DFT results

When the Ta2WSi6(001) surface (No. 21) (thickness t = 6.5 Å) is calculated with DFT-PBEsol, the mean density of states in a window of roughly ±0.2 eV centred on E_F is 0.781 states/eV per atom.

We ran DFT-PBEsol on NiCu5 (No. 12) and found that its mean density of states in a window of roughly ±0.2 eV centred on E_F is 0.419 states/eV per atom.

When the CuFe(11-20) surface (No. 166) (thickness t = 6.2 Å) is calculated with DFT-PBEsol, the mean density of states in a window of roughly ±0.2 eV centred on E_F is 0.871 states/eV per atom, the spin polarization around the Fermi energy is -62.12 % and the largest single-site spin moment (m_max) is 2.830 Bohr magnetons.

We ran DFT-PBEsol on the CsCl-type LiAg(110) surface (No. 221) (thickness t = 4.4 Å) and found that its mean density of states in a window of roughly ±0.2 eV centred on E_F is 0.313 states/eV per atom.